When HfZr3Se2S6 in C2 is calculated with PET-OMAD-S (machine-learned potential), the cell volume per atom is 23 Å^3/atom.

When a Ba-for-Sr substitution (Ba(Sr)) in Nb3O6Sr in #160 (1/7 substitution) is calculated with vdW-DF-C09 (remark: doubtful: it includes the strain energy of another functional's geometry), the substitution energy E_sub is 0.2 eV.

We ran PBEsol on Bi4CaCdO12 in #6 and found that its E_f is -1.1 eV/atom.

When a sheet of SbAsN2 is calculated with PBE, the conduction band minimum below the vacuum level is 3.0 eV.